Calculated properties

DFT (LDA) run on InCuO in Cmme finished: volume = 16.2 Å³ per atom